compound	symmetry	case	theory	remark	computed photodiode Eg [eV]
hexagonal NbRbS2	P63/mmc, no. 194	wavelength: 850, thickness: 1500, diameter: 20, bias: 2, gap: HSE06, bands: hse06	HSE06, with r²SCAN's spin-orbit correction	-	1.01
orthorhombic GaO8SbZr2	Immm, no. 71	wavelength: 193, thickness: 1200, diameter: 40, bias: 3, gap: HSE06, bands: semilocal	HSE06, with r²SCAN's spin-orbit correction	-	3.62
orthorhombic FNTi	Pmmn, no. 59	-	HSE06, without spin-orbit coupling	-	1.71
rhombohedral Ge2N4Sn	R-3m, no. 166	wavelength: 355, thickness: 2000, diameter: 50, bias: 3, gap: HSE06, bands: semilocal	HSE06, with r²SCAN's spin-orbit correction	-	3.06
rhombohedral K2O3Sn2	R32, no. 155	wavelength: 580, thickness: 600, diameter: 10, bias: 0.5, gap: HSE06, bands: semilocal	HSE06, with r²SCAN's spin-orbit correction	-	1.56
Zn6Ge5SiAs12	I-4	wavelength: 630, thickness: 500, diameter: 5, bias: 0, gap: HSE06, bands: semilocal, hole mobility: 600	HSE06, with r²SCAN's spin-orbit correction	with an input set by hand	1.12
orthorhombic AsMgSbSn	I212121, no. 24	wavelength: 850, thickness: 1000, diameter: 20, bias: 1, gap: HSE06, bands: hse06	HSE06, with r²SCAN's spin-orbit correction	-	0.75
Pb2TeI2	R-3m	wavelength: 630, thickness: 500, diameter: 5, bias: 0, gap: HSE06, bands: semilocal	HSE06, with r²SCAN's spin-orbit correction	-	1.09
orthorhombic Al2GeN4Zn	Pmn21, no. 31	wavelength: 193, thickness: 2000, diameter: 80, bias: 5, gap: HSE06, bands: semilocal	HSE06, with r²SCAN's spin-orbit correction	-	4.42
sillenite Bi12O20Si	-	wavelength: 248, thickness: 2000, diameter: 50, bias: 3, gap: HSE06, bands: semilocal, permittivity: 56	HSE06, with r²SCAN's spin-orbit correction	with an input set by hand	3.31
Ge31Si	P-42m	-	HSE06, with r²SCAN's spin-orbit correction	-	0.68
GaAlSe3	Cm	wavelength: 470, thickness: 400, diameter: 20, bias: 0.8, gap: HSE06, bands: semilocal	HSE06, with r²SCAN's spin-orbit correction	-	2.00